crystal & space group & case & functional & volume per atom [Å3/atom] \\
\hline
spinel Ni2GeO4 & - & at 4 GPa & MS-B86bl & 9.9 \\
Ti2Au2Cu2InAl & P-4m2 & - & BEEF-vdW & 16.5 \\